First-principles data

Conduction-band electrons in K₂Zn(H₂P₂O₇)₂·2H₂O in P1̄ was studied in HSE06 + SOC, where its highest power factor over relaxation time (300 K) equals 3.0 ×10¹⁰ W/(m K² s), its highest power factor over relaxation time (600 K) equals 8.4 ×10¹⁰ W/(m K² s) and its highest power factor over relaxation time (900 K) equals 15 ×10¹⁰ W/(m K² s).

Conduction-band electrons in Cd₂Te₃Zn in Cc was studied in r2SCAN + SOC, where its highest power factor over relaxation time (300 K) equals 1.2 ×10¹⁰ W/(m K² s), its highest power factor over relaxation time (600 K) equals 3.3 ×10¹⁰ W/(m K² s) and its highest power factor over relaxation time (900 K) equals 6.0 ×10¹⁰ W/(m K² s).

Conduction-band electrons in orthorhombic Ga₂Se₃ was studied in r2SCAN + SOC, where its highest power factor over relaxation time (300 K) equals 6.9 ×10¹⁰ W/(m K² s), its highest power factor over relaxation time (600 K) equals 21 ×10¹⁰ W/(m K² s) and its highest power factor over relaxation time (900 K) equals 43 ×10¹⁰ W/(m K² s).

Within r2SCAN + SOC, p-type transport in Be₂GeP₄Sn in I4̄ is found to have a highest power factor over relaxation time (with a coefficient of at least 100 microvolt per K, 300 K) of 10 ×10¹⁰ W/(m K² s).

Holes in BaTaF7 in P21/m was studied in r2SCAN + SOC (remark: The holes are so heavy that they may hop rather than move in bands, which the calculation assumes), where its highest power factor over relaxation time (300 K) equals 10 ×10¹⁰ W/(m K² s), its highest power factor over relaxation time (600 K) equals 11 ×10¹⁰ W/(m K² s) and its highest power factor over relaxation time (900 K) equals 9.9 ×10¹⁰ W/(m K² s).

Within DFT-HSE06, conduction-band electrons in KPrTe₂ in R3̄m is found to have a highest power factor over relaxation time (300 K) of 12 ×10¹⁰ W/(m K² s), a highest power factor over relaxation time (600 K) of 34 ×10¹⁰ W/(m K² s) and a highest power factor over relaxation time (900 K) of 61 ×10¹⁰ W/(m K² s).

Conduction-band electrons in BBaF₂GaO₃ in P6₃/m was studied in HSE06 + SOC, where its highest power factor over relaxation time (300 K) equals 2.9 ×10¹⁰ W/(m K² s), its highest power factor over relaxation time (600 K) equals 7.9 ×10¹⁰ W/(m K² s) and its highest power factor over relaxation time (900 K) equals 15 ×10¹⁰ W/(m K² s).

P-type transport in AgCu₂PS₄ in Pmn2₁ was studied in HSE06 + SOC, where its highest power factor over relaxation time (300 K) equals 5.7 ×10¹⁰ W/(m K² s), its highest power factor over relaxation time (600 K) equals 20 ×10¹⁰ W/(m K² s) and its highest power factor over relaxation time (900 K) equals 34 ×10¹⁰ W/(m K² s).

Within HSE06 + SOC, p-type transport in matlockite-type BiIO is found to have a highest power factor over relaxation time (300 K) of 37 ×10¹⁰ W/(m K² s), a highest power factor over relaxation time (600 K) of 70 ×10¹⁰ W/(m K² s) and a highest power factor over relaxation time (900 K) of 86 ×10¹⁰ W/(m K² s).

P-type transport in As₄Ga₂MgSn in I4̄2m was studied in r2SCAN + SOC (remark: The undoped crystal's own electrons and holes change the coefficient by 10 μV/K or more up to 10¹⁸ per cm³ at 900 K, and the second set's often at heavier doping and lower temperature too. Those values hang on the gap, and on giving electrons and holes the same relaxation time. r2SCAN usually makes a gap too narrow. HSE06 gives these bands a gap of 1.10 eV), where its highest power factor over relaxation time (with a coefficient of at least 100 microvolt per K, 300 K) equals 6.9 ×10¹⁰ W/(m K² s) and its highest power factor over relaxation time (with a coefficient of at least 100 microvolt per K, 600 K) equals 30 ×10¹⁰ W/(m K² s).

Within r2SCAN + SOC, p-type transport in I₂O₆Zn in P2₁ is found to have a highest power factor over relaxation time (300 K) of 11 ×10¹⁰ W/(m K² s), a highest power factor over relaxation time (600 K) of 15 ×10¹⁰ W/(m K² s) and a highest power factor over relaxation time (900 K) of 16 ×10¹⁰ W/(m K² s).

Within HSE06 + SOC, holes in YAgTe2 in P-421m is found to have a highest power factor over relaxation time (with a coefficient of at least 100 microvolt per K, 300 K) of 5.5 ×10¹⁰ W/(m K² s) and a highest power factor over relaxation time (with a coefficient of at least 100 microvolt per K, 600 K) of 19 ×10¹⁰ W/(m K² s).